GGA-PBEsol predicts that sodium antimonite (space group C2/c) has a theoretical energy gap of 1.23 eV.

PW91 gives the auric oxide (010) surface (space group Fdd2) (9.7 Å film) a theoretical energy gap of 0.17 eV.

GGA-PBE predicts that the L12 Co3Al (111) surface (8.1 Å film) has a theoretical energy gap of 0.00 eV.

PBE+D3(BJ) gives InAlO3 (space group Cm) a theoretical energy gap of 2.06 eV.